## Sc6NiP2 in P-62m
r2SCAN results
formation energy: -0.87 eV per atom

## Ca2IrZn in Amm2
r2SCAN results
formation energy: -0.38 eV per atom

## Li3Pm2YS6 in C2/m
r2SCAN results
formation energy: -2.08 eV per atom

## CaPd3As in Imma
r2SCAN results
formation energy: -0.66 eV per atom

## Rb2HgO in Cm
r2SCAN+rVV10 results
formation energy: -0.81 eV per atom

## Mo12Ga2AlSi in Pmmm
r2SCAN results
formation energy: -0.24 eV per atom

## Y2As4O9 in P-1
r2SCAN results
formation energy: -2.23 eV per atom

## NaLiMnSe2 in P3m1
r2SCAN results
formation energy: -1.23 eV per atom

## Ti2Fe2CoRhAl2 in P-4m2
r2SCAN results
formation energy: -0.59 eV per atom

## AcPdScTe3 in P2_1/m
r2SCAN+rVV10 results
formation energy: -1.43 eV per atom

## Ti6ZnAl in P4/mmm
r2SCAN results
formation energy: -0.20 eV per atom

## K2Cu2HfSe4 in C2/m
r2SCAN results
formation energy: -1.15 eV per atom

## Rb4YAc3S8 in R-3m
r2SCAN+rVV10 results
formation energy: -2.17 eV per atom

## CsRbPb2As2 in P3m1
r2SCAN+rVV10 results
formation energy: -0.47 eV per atom

## Mg8PtAu2 in C2/m
r2SCAN results
formation energy: -0.50 eV per atom

## C6H4N2O6 in P2_1/c
r2SCAN+rVV10 results
formation energy: -0.33 eV per atom

## RuOClF in Imm2
r2SCAN+rVV10 results
formation energy: -1.30 eV per atom

## Ba2InTiS5 in Cmc2_1
r2SCAN+rVV10 results
formation energy: -1.78 eV per atom

## WPt2Si3 in Pmc2_1
r2SCAN results
formation energy: -0.55 eV per atom

## Cs2WBr2F4 in I4/mmm
r2SCAN+U+rVV10 results
formation energy: -2.46 eV per atom

## ScHfCu6 in Pmm2
r2SCAN results
formation energy: -0.17 eV per atom

## Li2NdTmSe4 in P2/m
r2SCAN results
formation energy: -1.93 eV per atom

## Cs3TaS4 in Pnma
r2SCAN+rVV10 results
formation energy: -1.55 eV per atom

## Sc12Co6Bi in Im-3
r2SCAN results
formation energy: -0.26 eV per atom

## RbLu(CO3)2 in C2/c
r2SCAN results
formation energy: -2.28 eV per atom

## La2NiRh in Amm2
r2SCAN results
formation energy: -0.53 eV per atom

## Y4PdPt3 in Pmm2
r2SCAN results
formation energy: -1.24 eV per atom

## Pd8Pt3Au in P-1
r2SCAN results
formation energy: -0.03 eV per atom

## Ba3Cu2O4Cl2 in Pmma
r2SCAN results
formation energy: -2.19 eV per atom

## Sr3Pd in Pnma
r2SCAN results
formation energy: -0.35 eV per atom

## Sc6Pd2Zn in Immm
r2SCAN results
formation energy: -0.49 eV per atom

## Na2CeBiSe4 in P2/m
r2SCAN+rVV10 results
formation energy: -1.40 eV per atom